## CaZrC4 [P-1], +2.4% biaxial strain in the (001) plane
PBE results
DOS at EF: 0.272 states/eV per atom
E_strain: 5.943 meV/atom
avg. in-plane stress (+ = tension): 2.914 GPa

## cubic FeCoAgPb [F-43m, No. 216]
PBE results
lattice parameter a: 6.444 angstrom
density: 10.67 g/cm3
mean nearest-neighbor separation: 2.790 angstrom
min. Ag–1NN distance: 2.790 angstrom
maximum distance from Ag to its first-shell neighbors: 2.790 angstrom

## hexagonal NbMoS4 [P-6m2, No. 187]
GFN1-xTB (tight binding) results
cell volume per atom: 17.0 Å³ per atom

## trigonal Zn4S3Se [P3m1, No. 156]
HSE06@PBE results
computed bandgap: 2.74 eV